Calculated properties

compound	symmetry	theory	remark	result
Fe3Co4Ga	P4/mmm	r²SCAN	-	electronic density of states near the Fermi level (within about 0.2 eV) 0.173 states/eV per atom; spin polarization P close to the Fermi level 72.09 %; largest local spin magnetic moment μ<sub>spin</sub> 3.079 μ_B
CsVOBr<sub>4</sub>	#5	mBEEF	doubtful	electron band mass 4.47 mₑ
Pb<sub>3</sub>Zn<sub>2</sub>Te<sub>5</sub>	#160	rVV10	-	calculated VBM–CBM gap 0.70 eV
Hf<sub>2</sub>TaCN<sub>2</sub>	#107	LDA (VWN)	-	electronic density of states near the Fermi level (within about 0.2 eV) 0.270 states/eV per atom